First-principles data

TiHfNiAu intermetallic in #99
functional: DFT-PBEsol
elastic constant C13: 123.4 GPa
elastic constant C33: 234.7 GPa
elastic constant C44: 88.35 GPa
Drude plasma energy (mean over directions): 3.934 eV
Drude plasma energy (in the basal plane): 4.184 eV
Drude plasma energy (along c): 3.378 eV

Sb2Te2S in #12
functional: MACE-MPA-0+D3(BJ) (machine-learned potential)
volume: 29.2 Å³/atom

Ti2NiB2 in Cmmm
functional: DFT-PBEsol
formation energy: -0.82 eV/atom

MgCd2Zn5O8 in P3m1
functional: DFT (r2SCAN)
formation energy: -1.64 eV/atom

copper oxide Cu3O in #162
functional: DFT (r2SCAN)
lattice constant a: 4.730 Å
lattice constant c: 4.424 Å
density: 8.008 g/cm³
mean distance to the nearest neighbour: 2.057 Å
shortest distance from O to its first shell of neighbours: 2.057 Å
longest distance from O to its first shell of neighbours: 2.057 Å

TiPtAl5 intermetallic in #123
functional: SG4
formation energy: -0.52 eV/atom

LaAgSeTe in R-3m
functional: r2SCAN+SOC
hole mass (harmonic mean over directions): 0.546 m_e

AlB2N3 in #115, at 1.5 GPa
functional: MS1
volume: 7.2 Å³/atom

TiSiO4 in I41/amd
functional: DFT-PBEsol
elastic constant C44: 112.4 GPa
highest zone-centre vibration of the computed cell: 1017 cm⁻¹
Poisson's ratio (Hill average): 0.305
longitudinal speed of sound in a polycrystal: 9.752 km/s
transverse speed of sound in a polycrystal: 5.170 km/s
elastic Debye temperature: 806.8 K

MoCu3 intermetallic in #25
functional: mBEEF
remark: doubtful: it includes the strain energy of another functional's geometry
formation energy: 0.28 eV/atom

CaMgPd2Si2 in P-3m1
functional: hybrid DFT (HSE06)
density of states within about 0.2 eV of the Fermi level: 0.346 states/eV per atom

Pd2AgZn intermetallic in #225
functional: DFT (r2SCAN)
formation energy: -0.33 eV/atom

PdZnAgCu intermetallic in #99
functional: DFT (r2SCAN)
density: 10.00 g/cm³
mean distance to the nearest neighbour: 2.572 Å
lattice constant a: 2.999 Å
lattice constant c: 6.335 Å
mean distance from the Zn site to its 12 nearest neighbours: 2.719 Å

YAlO3 in P21/m
functional: DFT (LDA)
electron effective mass: 0.47 m_e

SrLaAgCu intermetallic in #216, lattice parameters set to CaLaAgCu values
functional: DFT (r2SCAN)
mean distance to the nearest neighbour: 3.182 Å
mean distance from the Sr site to its 8 nearest neighbours: 3.182 Å

YGaTe3 in Cmc21
functional: r2SCAN+D3(BJ)
density: 5.286 g/cm³
mean distance to the nearest neighbour: 2.703 Å
lattice constant a: 4.258 Å
lattice constant b: 22.57 Å
lattice constant c: 7.080 Å
mean distance from Y to its 6 nearest neighbours: 3.062 Å

cesium rubidium sulfide CsRbS in #216
functional: hybrid DFT (HSE06)
remark: without LO-TO splitting
highest zone-center phonon: 133 cm-1

RbIBr2 in #194, lattice parameters set to KIBr2 values
functional: DFT-PBEsol
theoretical smallest direct gap: 1.856 eV

CsRbPdCl4 in Pmmm
functional: SevenNet-l3i5 (machine-learned potential)
lowest optical phonon at the zone centre (negative if imaginary): 46.22 cm⁻¹

sodium lithium tin iodide NaLiSn2I6 in #146
functional: DFT-PBEsol
remark: without LO-TO splitting
highest zone-center phonon: 195 cm-1

Ti2NbSn intermetallic in #123
functional: optB88-vdW
density of states within about 0.2 eV of the Fermi level: 0.758 states/eV per atom
mean Fermi velocity: 3.468 10⁵ m/s

lanthanum lutetium oxide La3LuO6 in #156, at 20 GPa
functional: DFT (LDA)
theoretical band gap: 3.66 eV

CsCN in #59
functional: DFT-PBEsol
highest zone-centre vibration of the computed cell: 2087 cm⁻¹

AcBr2I in #63
functional: DFT-PBEsol
remark: without LO-TO splitting
highest zone-center phonon: 145 cm-1

FeCoAl2 intermetallic in #225, at 15 GPa
functional: DFT-PBEsol
bulk modulus: 256 GPa

CdZnSi2As4 in #82, (100)-plane biaxial strain: -1%
functional: hybrid DFT (HSE06)
theoretical band gap: 1.71 eV

zirconium titanium tungsten carbide Zr2Ti3WC6 in #123
functional: PET-MAD-S 1.6 (machine-learned potential)
shear modulus (Hill average): 164.6 GPa
Young's modulus (Hill average): 401.6 GPa
elastic constant C11: 454.2 GPa
elastic constant C12: 177.5 GPa
elastic constant C13: 90.49 GPa
elastic constant C33: 525.4 GPa

wurtzite-stannite MnCu2SiS4
functional: DFT-PBEsol
lowest optical phonon at the zone centre (negative if imaginary): 58.07 cm⁻¹

Pt6CdAg3 intermetallic in #6, (010)-plane biaxial strain: +1.5%
functional: DFT (r2SCAN)
lattice constant a: 4.904 Å
lattice constant b: 2.777 Å
lattice constant c: 12.07 Å
density: 16.37 g/cm³
mean distance to the nearest neighbour: 2.777 Å
shortest distance from Cd to its first shell of neighbours: 2.777 Å

magnesium cadmium zinc sulfide Mg2CdZnS4 in #160
functional: evGW0@r2SCAN
theoretical band gap: 2.36 eV

magnesium vanadium silicide MgVSi in #129, at 4 GPa
functional: DFT (LDA)
volume: 15.1 Å³/atom

TaNbZn intermetallic in #129
functional: DFT-PBEsol
resistivity times mean free path, ρλ (along c): 17.38 10⁻¹⁶ Ω m²